Computed values

compound; space group; case; functional; remark; result
β-Si3N4(0001) with 6.0 NH2 and 6.0 NH per nm²; -; band of the antisymmetric Si-N stretch of NH bonded to two Si (one mode per cell) at the reacting site after the step N-H* + SiMe3Cl → N-SiMe2Cl* + CH4, 1.5 nm² cell; r2SCAN+rVV10; "such values missed their lab check in r2SCAN+rVV10; the product may have lower forms"; harmonic wavenumber 1015 cm-1
low quartz (silica); -; P_Si-O_i complex, charge +1, C1 symmetry, local vibrational mode: the 2nd highest of 2, shared by the defect's P and O, in a phonon gap; PBEsol at r2SCAN's lattice; its lab check passed, but had no case like this; harmonic wavenumber 903 cm-1
diamond cubic Si; Fd-3m; B on Si's site next to Zn on Si's site, charge -1, C3v symmetry, local vibrational mode: the only one, 2-fold degenerate; HSE06 at r2SCAN's lattice; -; harmonic wavenumber (64-site cell, one k-point) 684 cm-1
zinc-blende silicon carbide; -; point defect N_i, 3C polytype, charge +2, C2v symmetry, local vibrational mode: the only one, mainly a stretch of C-N; PBEsol at r2SCAN's lattice; -; harmonic wavenumber 1503 cm-1
hydroxylated monoclinic HfO2(-111), with 2.3 terminal OH and 2.3 bridging OH per nm²; -; "band of the rock of CH3 bonded to N (the 2nd highest in wavenumber of 3 such; one mode per cell) at the reacting site after the step O-H* + SiMe2(NMe2)2 → O-SiMe2(NMe2)* + HNMe2, 1.3 nm² cell"; PBEsol; "such values missed their lab check in r2SCAN+rVV10; the product may have lower forms"; harmonic wavenumber 1134 cm-1
hydroxyl-terminated α-Al2O3(0001) (15.3 μ-OH/nm²); -; "band of the O-H stretch of hydrogen-bonded OH bonded to two Al (the 4th highest in wavenumber of 4 such; one mode per cell) at the reacting site before the step O-H* + O-MoF5* → (O)2MoF4* + HF (earlier: MoF6 binds at O-H and loses F as HF), 1.4 nm² surface cell"; rev-vdW-DF2; such values missed their lab check in r2SCAN+rVV10; harmonic wavenumber 3439 cm-1
gaseous BOF; -; name: fluorooxoboron; ωB97X-D3(BJ); -; "harmonic wavenumber (mode 1 of 4 in ascending order) 515 cm-1; harmonic wavenumber (mode 2 of 4 in ascending order) 520 cm-1; harmonic wavenumber (mode 3 of 4 in ascending order) 1025 cm-1; harmonic wavenumber (mode 4 of 4 in ascending order) 2140 cm-1"